amorphous In-Ga-Zn oxide (In:Ga:Zn = 1:4:1), Ga atom (bonded to 4 O at 1.84 to 1.89 Å) (the higher in coupling of 2 such), defect-free, quenched sample 2; r²SCAN (remark: such values missed their lab check; a learned potential made the glass); nuclear quadrupole coupling constant C_Q of ⁷¹Ga: -15.3 MHz; electric field gradient asymmetry parameter: 0.40
fcc Rh [111]-tilt asymmetric GB (-5 9 -4)/(-18 7 11) (56.4°); r2SCAN + Landauer transport (remark: this method missed its lab check; may depend on the cell's size; a form of nearly equal energy has another resistance; may not be converged); resistance–area product (RA): 0.409 fΩ m²; average reflection probability R for electrons incident from the (-5 9 -4) grain: 48.4 %; average reflection probability R for electrons incident from the (-18 7 11) grain: 48.9 %; Landauer conductance per unit cross-sectional area: 1.190 ×10¹⁵ S/m²
amorphous HfO$_{2}$ with 6.7 OH/nm², reaction O-H* + Hf(NMe2)4 → O-Hf(NMe2)3* + HNMe2 (Hf(NMe2)4 = tetrakis(dimethylamido)hafnium) at a full inhibitor layer of chlorotrimethylsilane (bound by SiMe3Cl + H* → SiC3H9* + HCl; 2.5 per nm²), less one molecule per cell,, 1.19 nm² cell, gas at 10 Pa; transition-state theory on optB88-vdW//r2SCAN+rVV10 (remark: not checked against measurements; from a constrained structure, not a true saddle; one patch of a glass that a learned potential made; with estimated vibrations); log10(net TOF / s⁻¹) at 150 °C, without competing reactions: 4.1; log10(net TOF / s⁻¹) at 250 °C, without competing reactions: 3.9; log10(net TOF / s⁻¹) at 350 °C, without competing reactions: 2.9
hexafluorobutadiene adsorbed on bare Cu2O(111), coverage 0.81 per nm², intact; r2SCAN+rVV10 (remark: the surface is metastable, as it has a lower form; a bond of the surface opens); closest bonding distance of adsorbate C to surface O: 1.31 angstrom; largest adsorption-induced change in C-C bond length: 0.182 angstrom; largest C-F bond length change, adsorbed minus free molecule: 0.094 angstrom